Calculated properties

Task: estimate the ωB97X-D3(BJ) result for the gas-phase reaction Mo(MeCp)(CO)2(NO) + Si(NH2)4 → Mo(NHSi(NH2)3)(CO)2(NO) + MeCpH (second reactant: a molecular model of an amino group; surface modeled: silicon nitride; MeCpH: 1-methylcyclopentadiene).
Answer: d(H–C) of the new bond in the second product 1.11 Å and Mayer's bond order for the new hydrogen-carbon bond in the second-listed product 0.92

Task: estimate the r2SCAN+rVV10 result for a freestanding anatase (I41/amd) TiO2 (101) slab with 6 cation layers (unpassivated slab, 2×1 in-plane supercell, 1 Ca in place of Ti and 1 missing O per 39 Å², dopants in the second cation plane) (remark: not checked against measurements).
Answer: solution energy (taking up rock-salt CaO and giving off rutile TiO2) 1.493 eV per Ca and ΔE_vac(doped) − ΔE_vac(undoped) with ΔE_vac taken as dopant-side face minus far face -0.04 eV

Task: estimate the r2SCAN on r2SCAN+rVV10 geometries result for an I atom (in I3Si; bonded to Si; one of 2 alike) of reacted SiI4 (split into I3Si (on Hf and O) and I (on Hf)) on hydroxylated (-111) surface of monoclinic HfO2 with 2.3 terminal and 2.3 bridging OH groups per nm² (adsorbed at an areal density of 0.76/nm²) (remark: other products may be lower).
Answer: Bader atomic charge q(I) in the electronic ground state -0.48 e, Bader charge on I in the core-hole state, including the charge of the hole 0.12 e, extra electrons in the adsorbate's Bader volumes with the core hole relative to the ground state (overestimate of charge transfer) 0.15 and initial-state I 3d5/2 CLS range over like atoms (max − min) 0.18 eV

Task: estimate the rev-vdW-DF2 result for the reaction HI* → H* + I* on Si-terminated PtSi(011) (axes b < a < c) precovered with 6.3 I per nm² (in-plane cell area 1.58 nm²) (remark: the surface itself rearranges).
Answer: breaking I-H bond distance at the TS 1.82 Å, magnitude of the TS imaginary frequency with the slab atoms held fixed 134 1/cm, q_ads(TS), net Bader charge 0.07 e and ZPE difference between transition state and initial state -0.05 eV

Q: What does r2SCAN molecular dynamics give for the recoil ejection of H from the surface of Si(100)-(2×1), with one H on each dimer atom, then modified (added HCl: 1.7 per nm²) (kick along the outward normal to the H atom, which has 1 H-Si bond to the surface and lies 0.56 Å below the highest atom, 1.18 nm² cell at 0 K) (remark: this method missed its lab check on differences between elements' cohesive energies)?
A: The recoil energy at the ejection threshold is 3.60 eV and the recoil threshold energy normalised by the frozen-atom removal energy is 1.03.

Q: What does HSE06 ΔSCF on r2SCAN+rVV10 geometries give for a C atom (in C2H3O2; bonded to 3 H and C) of reacted acetic acid (split into C2H3O2 (on C) and H (on C)) on bare diamond(100), with symmetric dimers (2×1) (coverage 0.99 per nm²) (remark: not checked against measurements; other products may be lower)?
A: The C 1s core-level shift with respect to C bound to 3 H and another C in gaseous AcOH is -1.26 eV.

Task: estimate the HISS result for C on O's site in MgO [Fm-3m] (net spin 1 μB at charge -1 and 0 μB at charge -2) (remark: this method missed its lab check).
Answer: (1-/2-) defect level above the top of the valence band 5.68 eV and (1-/2-) defect level below the bottom of the conduction band 2.13 eV

Task: estimate the ωB97M-V//ωB97X-D3(BJ) result for the exchange reaction SiH3OCH3(g) + BH3(g) → SiH4(g) + BH2OCH3(g) (remark: not checked against measurements).
Answer: Δ‡H at 298 K (singlet PES, referenced to separated reactants) -7.3 kJ mol⁻¹

Q: What does DFT-PBEsol give for a single Ti adatom on the Os(0001) surface (remark: the same calculation in r2SCAN+rVV10 missed its lab check on metal adatoms)?
A: The E_ads (vs. isolated atom, negative = bound) is -6.836 eV.

Task: estimate the DFT (LDA) result for La+V co-substituted HfO2 with the tetragonal P42/nmc structure (cation-site fractions: 3.12% La, 3.12% V) (fully relaxed, single Hf30LaVO64 SQS) (remark: not checked against measurements; the tetragonal cell is distorted, and is tetragonal only on average).
Answer: theoretical electronic band gap (counting any defect levels) 2.4 eV

Q: What does rev-vdW-DF2 give for atomic H on Ni–Si-terminated NiSi(111) in the presence of 5.2 adsorbed CH3 per nm² (in-plane cell area 1.16 nm²)?
A: The d_min(H–Ni), adsorbate H to surface Ni is 1.63 Å and the d_min(H–Si), adsorbate H to surface Si is 1.69 Å.

Task: estimate the RPBE on rescaled r2SCAN geometries result for oxygen trapped by the tantalum vacancy in TiTaN2 [I4_1/amd] (O environment Ti_1Ta_2N_3, one Ti transferred from an Ti site to an Ta site) (remark: not checked against measurements; the real crystal is probably full of vacancies, unlike this ideal one; the lone vacancy reconstructs, with one Ti atom moved from its own site to a site of Ta).
Answer: ZPE-uncorrected E_bind(O_i–vacancy) with attraction taken as positive 0.94 eV and trapping energy of interstitial oxygen at the vacancy (positive if trapping is favourable, including r2SCAN zero-point energy) 0.95 eV